Simulation summary

crystal	space group	method	surface-to-bulk band gap ratio at the slab's level of theory [%]
lithium indium selenide	R-3m	derived from a search for surface states (r2SCAN+rVV10)	100